First-principles data

Within MACE-MPA-0 (machine-learned potential), Ga₂Fe₃Cr₃C₂ (space group P-4m2, No. 115) is found to have an energy of formation of -0.1 eV/atom.
ZnMg₅S₆ (space group Cmmm, No. 65) was studied in GGA-PBEsol, where its energy of formation equals -1.3 eV/atom.
Within PBE+D3, AlGa₄In₃As₈ (space group Pm, No. 6) (remark: doubtful: it includes the strain energy of another functional's geometry) is found to have an energy of formation of -0.3 eV/atom.
VTiO₄ (space group I-4m2, No. 119) (started as Imm2) was studied in GGA-PBEsol, where its energy of formation equals -2.7 eV/atom.
Li2MnCoP2 (space group P-4m2) was studied in PBE+rVV10L, where its energy of formation equals -0.7 eV/atom.
Cu2ScAlO4 (space group P-3m1) was studied in SevenNet-0 (machine-learned potential), where its energy of formation equals -2.2 eV/atom.
Within GGA-PBE, AgNaO (space group I4/mmm, No. 139) is found to have an energy of formation of -0.8 eV/atom.
Within GGA-PBEsol, ordered In₀.₅Ga₀.₅N (space group P3m1, No. 156) is found to have an energy of formation of -0.2 eV/atom.
Within GGA-PBE, In5AlSb6 (space group Cm) is found to have an energy of formation of -0.1 eV/atom.
Within PET-OMat-S (machine-learned potential), Ta3VSe16I2 (space group F222) is found to have an energy of formation of -0.5 eV/atom.
Li2AgSn (space group Fm-3m) was studied in GGA-PBEsol, where its energy of formation equals -0.3 eV/atom.
Within GGA-PBE, HgTe (space group F-43m, No. 216) is found to have an energy of formation of -0.2 eV/atom. Measurements on it find a formation enthalpy of -7.6 kcal/mol, or -0.165 eV/atom (298 K).